Simulation summary

Compound; Space group; Functional; Shear elastic modulus [GPa]; Young modulus [GPa]
Li2ZrF6; P-31m; r²SCAN; 41; 103
In₈Ru(PF₆)₇F₆; #2; r²SCAN; 4; 11
C14 ZrAl₂; -; r²SCAN; 99; 234
MgCd₃(CO₃)₄; #148; r²SCAN; 43; 114
Ti₁₆Sn₃WO₄₀; #1; r²SCAN; 102; 263
Li₂ZrTeO₆; #146; r²SCAN; 97; 235
PuSi; #62; r²SCAN; 55; 133
Cu₇Ge; #187; r²SCAN; 50; 135
CdZn₄S₅; #156; r²SCAN+rVV10; 29; 77
RhAs₃; #204; r²SCAN; 84; 207
cubic Na₃SbSe₄; #217; r²SCAN+rVV10; 6; 18
Cs3Bi2Br9; P-3m1; r²SCAN+rVV10; 8; 21
Mg2ZrN2; P-3m1; r²SCAN+rVV10; 63; 161
SrPt₂; #227; r²SCAN; 54; 143
TlTbTe₂; #166; r²SCAN+rVV10; 22; 55
Ba₂CeMnO₅; #36; r²SCAN+U; 38; 100
Ba₃BiO₆; #14; r²SCAN; 27; 73
MgMnTi₂O₆; #146; r²SCAN+U; 83; 215
MgV₂Ru₃; #123; r²SCAN; 111; 280
PtHg7As16; P-1; r²SCAN+rVV10; 13; 36
Na₂Pd₃Tl; #166; r²SCAN; 33; 86
Ho3HfRh4; P4/mmm; r²SCAN; 37; 101
Ga(NH₃)₃F₃; #14; r²SCAN+rVV10; 18; 47
Hf₃Te; #129; r²SCAN; 31; 77
YPt₅Si; #123; r²SCAN; 77; 204
Mg4Hg11NiS16; Fmm2; r²SCAN+rVV10; 15; 42
alpha-Ga₄GeO₈; -; r²SCAN; 82; 214
Ga₂Hf₅N₃; #166; GGA-PBEsol; 118; 293
Tl₄SnTe₃; #140; r²SCAN+rVV10; 18; 46
monoclinic Ga₂S₃; -; r²SCAN; 26; 65
Cr₈Ru; #139; r²SCAN+rVV10; 122; 282
Na2AgF4; P21/c; r²SCAN; 17; 45